{"formula": "unpassivated clean InSb(110) surface", "case": "reaction Sb(CH3)3(g) → Sb(CH3)2* + CH3* (dissociative adsorption; Sb(CH3)2 goes to the Sb atom and CH3 to the In atom) at two bonded surface atoms (bare In and bare Sb), 1.80 nm² simulation cell", "xc": "rev-vdW-DF2//r2SCAN+rVV10", "remark": "not checked against measurements", "adsorption energy before reaction (negative if bound) [eV]": -0.78, "reaction energy relative to the separated reactants [eV]": -0.69}